Calculated properties

With PET-OMAD-S (machine-learned potential), we obtain for Sr₂CaSbBr₂Cl in P4/mmm, #123 a single-crystal elastic constant C44 of 11.85 GPa, a highest Gamma-point phonon wavenumber of the calculated cell of 194.2 cm⁻¹, an isotropic Poisson ratio (VRH) of 0.254, a polycrystalline longitudinal elastic wave velocity vl of 3.869 km/s, an aggregate shear-wave velocity VS of 2.221 km/s and a ΘD (elastic) of 226.4 K.

Calculations on V2Ru in P4/mmm with SevenNet-l3i5 (machine-learned potential) yield a single-crystal elastic constant C44 of 38.51 GPa, an isotropic Poisson ratio (VRH) of 0.407, a polycrystalline longitudinal elastic wave velocity vl of 5.977 km/s, an aggregate shear-wave velocity VS of 2.363 km/s and a ΘD (elastic) of 335.0 K.

With MACE-MPA-0 (machine-learned potential), we obtain for ordered NbVGe₀.₅Si₀.₅ in P4mm, #99 a single-crystal elastic constant C44 of 77.74 GPa and an isotropic Poisson ratio (VRH) of 0.313.

Calculations on PdNi2Tl in P4/mmm with MACE-MPA-0 (machine-learned potential) yield a single-crystal elastic constant C44 of 66.83 GPa, an isotropic Poisson ratio (VRH) of 0.331, a polycrystalline longitudinal elastic wave velocity vl of 3.932 km/s, an aggregate shear-wave velocity VS of 1.977 km/s and a ΘD (elastic) of 268.5 K.

With PET-OMat-S (machine-learned potential), we obtain for TiRh4Zn2Ga in P4/mmm a single-crystal elastic constant C44 of 92.66 GPa, an isotropic Poisson ratio (VRH) of 0.305, a polycrystalline longitudinal elastic wave velocity vl of 5.480 km/s, an aggregate shear-wave velocity VS of 2.901 km/s and a ΘD (elastic) of 400.6 K.

With PET-OMat-S (machine-learned potential), we obtain for ScGe₂TaO₈ in I4̄m2, #119 a single-crystal elastic constant C44 of 81.22 GPa, an isotropic Poisson ratio (VRH) of 0.315, a polycrystalline longitudinal elastic wave velocity vl of 7.160 km/s, an aggregate shear-wave velocity VS of 3.720 km/s and a ΘD (elastic) of 549.0 K.

Calculations on MgSiS₃ in R3̄, #148 with PET-OMat-S+D3(BJ) (machine-learned potential) yield a single-crystal elastic constant C44 of 41.47 GPa and an isotropic Poisson ratio (VRH) of 0.271.

With PBEsol+U, we obtain for BaPdO₃ in P6₃mc, #186 a single-crystal elastic constant C44 of 11.82 GPa, a highest Gamma-point phonon wavenumber of the calculated cell of 600.3 cm⁻¹, an isotropic Poisson ratio (VRH) of 0.321, a polycrystalline longitudinal elastic wave velocity vl of 4.040 km/s, an aggregate shear-wave velocity VS of 2.072 km/s and a ΘD (elastic) of 281.4 K.

Calculations on WPd₄ in I4/m, #87 with MACE-MPA-0 (machine-learned potential) yield a single-crystal elastic constant C44 of 125.8 GPa, an isotropic Poisson ratio (VRH) of 0.324, a polycrystalline longitudinal elastic wave velocity vl of 4.957 km/s, an aggregate shear-wave velocity VS of 2.530 km/s and a ΘD (elastic) of 340.4 K.

With MACE-MPA-0 (machine-learned potential), we obtain for VTi₂W₃ in P4/mmm, #123 a single-crystal elastic constant C44 of 37.68 GPa, an isotropic Poisson ratio (VRH) of 0.387, a polycrystalline longitudinal elastic wave velocity vl of 4.378 km/s, an aggregate shear-wave velocity VS of 1.880 km/s and a ΘD (elastic) of 253.5 K.

Calculations on Lu₂Ru₃Pt in R3̄m, #166 with SevenNet-0 (machine-learned potential) yield a single-crystal elastic constant C44 of 28.02 GPa, an isotropic Poisson ratio (VRH) of 0.427, a polycrystalline longitudinal elastic wave velocity vl of 4.202 km/s, an aggregate shear-wave velocity VS of 1.496 km/s and a ΘD (elastic) of 194.3 K.

Calculations on TiRhAs in F4̄3m, #216 with LDA yield a single-crystal elastic constant C44 of 77.60 GPa, an isotropic Poisson ratio (VRH) of 0.351, a polycrystalline longitudinal elastic wave velocity vl of 5.851 km/s, an aggregate shear-wave velocity VS of 2.804 km/s and a ΘD (elastic) of 371.3 K.

Calculations on RbTlSe in R3m, #160 with MACE-MPA-0 (machine-learned potential) yield a single-crystal elastic constant C44 of 8.76 GPa, an isotropic Poisson ratio (VRH) of 0.276, a polycrystalline longitudinal elastic wave velocity vl of 2.149 km/s, an aggregate shear-wave velocity VS of 1.195 km/s and a ΘD (elastic) of 116.6 K.

With PET-MAD-S 1.6 (machine-learned potential), we obtain for TlZnRhI₆ in P312, #149 a single-crystal elastic constant C44 of 5.87 GPa, an isotropic Poisson ratio (VRH) of 0.301, a polycrystalline longitudinal elastic wave velocity vl of 2.086 km/s, an aggregate shear-wave velocity VS of 1.112 km/s and a ΘD (elastic) of 109.8 K.

With SevenNet-0 (machine-learned potential), we obtain for SrSi4O9 in P-6c2 a single-crystal elastic constant C44 of 59.08 GPa, a highest Gamma-point phonon wavenumber of the calculated cell of 1130 cm⁻¹, an isotropic Poisson ratio (VRH) of 0.281, a polycrystalline longitudinal elastic wave velocity vl of 7.989 km/s, an aggregate shear-wave velocity VS of 4.412 km/s and a ΘD (elastic) of 634.8 K.

Calculations on MgTiCuZn in F-43m with PBEsol yield a single-crystal elastic constant C44 of 89.00 GPa, an unscreened plasma energy averaged over polarisation directions of 4.426 eV, a product of resistivity and electron mean free path, averaged over directions of 11.60 10⁻¹⁶ Ω m², an isotropic Poisson ratio (VRH) of 0.269, a polycrystalline longitudinal elastic wave velocity vl of 5.627 km/s and an aggregate shear-wave velocity VS of 3.164 km/s.